First-principles data

We ran DFT-r2SCAN on an ordered alloy with yttrium at a site fraction x = 1/16 on the copper sublattice of Cu (copper) (space group Fm-3m, #225) (neutral Cu15Y cell of symmetry Im-3m, in tension along [110], other stresses relaxed) and found that its ε_trans (⊥ load, ⊥ [001]) at ε_axial = +6.2% is 1.4 %, its ε_trans (⊥ load, ⊥ [001]) at ε_axial = +6.9% is 1.6 % and its ε_trans (⊥ load, ⊥ [001]) at ε_axial = +7.5% is 1.8 %.
When V2AlC (vanadium aluminum carbide) (space group P63/mmc, #194) (MAX-phase structure, in tension along [0001], other stresses relaxed) is calculated with DFT-r2SCAN, the ε_trans (⊥ load, ⊥ [2-1-10]) at ε_axial = +1% is -0.2 %, the ε_trans (⊥ load, ⊥ [2-1-10]) at ε_axial = +2.5% is -0.5 %, the ε_trans (⊥ load, ⊥ [2-1-10]) at ε_axial = +5% is -1.0 %, the ε_trans (⊥ load, ⊥ [2-1-10]) at ε_axial = +7.5% is -1.3 %, the ε_trans (⊥ load, ⊥ [2-1-10]) at ε_axial = +10% is -1.6 % and the ε_trans (⊥ load, ⊥ [2-1-10]) at ε_axial = +12.5% is -1.8 %.
When Ge (space group P63/mmc) (hexagonal-diamond structure, in tension along [10-10], other stresses relaxed) is calculated with DFT-r2SCAN, the ε_trans (⊥ load, ⊥ [-12-10]) at ε_axial = +15% is -1.7 %, the ε_trans (⊥ load, ⊥ [-12-10]) at ε_axial = +17.5% is -2.2 %, the ε_trans (⊥ load, ⊥ [-12-10]) at ε_axial = +20% is -2.7 %, the ε_trans (⊥ load, ⊥ [-12-10]) at ε_axial = +22.5% is -3.2 % and the ε_trans (⊥ load, ⊥ [-12-10]) at ε_axial = +25% is -3.8 %.
We ran DFT-r2SCAN on Si (space group P63/mmc) (hexagonal-diamond structure, in tension along [0001], other stresses relaxed) and found that its transverse strain along [2-1-10] at 15% tensile strain is -1.2 %, its transverse strain along [2-1-10] at 17.5% tensile strain is -1.4 %, its transverse strain along [2-1-10] at 20% tensile strain is -1.5 % and its transverse strain along [2-1-10] at 22.5% tensile strain is -1.5 %.